## monoclinic NbTaPdS4Se2 (#8)
r2SCAN+D3(BJ) results
volume: 20 Å³ per atom

## cubic IrPbRbH6 (#216)
LDA results
mean electron effective mass: 0.53 electron masses

## orthorhombic Zr4Ti3HfN2 (#69)
PBEsol results
remark: without LO-TO splitting
highest zone-center phonon frequency: 543 cm⁻¹

## tetragonal Al3As2Sb (#119), 6 GPa
LDA results
volume: 23 Å³ per atom

## tetragonal WTi2 (#139), (001) in-plane biaxial strain of -1.5%
EAM (force field) results
remark: doubtful: it relaxed to a cell whose proportions differ from the given one's by over 8%
lowest optical phonon at the zone centre (negative if imaginary): 175.7 cm⁻¹

## rhombohedral Ga4CdP4Se (#160), ε_[0001] = -1%, uniaxial
r²SCAN results
static dielectric constant: 11

## chalcopyrite AgAlS2 (I-42d), +2.4% biaxial strain in the (110) plane, other dimensions held
PBEsol results
energy relative to the unstrained cell: 11.62 meV/atom
mean in-plane stress, positive in tension: 3.600 GPa

## tetragonal Pt3Y2Ca (#123)
AM05 results
formation energy: -1.0 eV per atom